WCl6 in R-3 (+2.25% shear strain between [1-100] and [11-20]) was studied in DFT-LDA (remark: doubtful), where its hole mass (harmonic mean over directions) equals 4.027 m_e.